DFT results

decomposition of surface-bound CHCHCO to surface-bound CHCHC and oxygen adatom on Ir(100) / rev-vdW-DF2 / carbon-oxygen distance in the activated complex (bond being broken) 2.00 angstrom / ν_imag of the transition state (magnitude, slab frozen) 346 cm^-1 / total net Bader charge of the adsorbed species in the TS geometry -1.00 e / ZPE correction to Ea,fwd -0.04 eV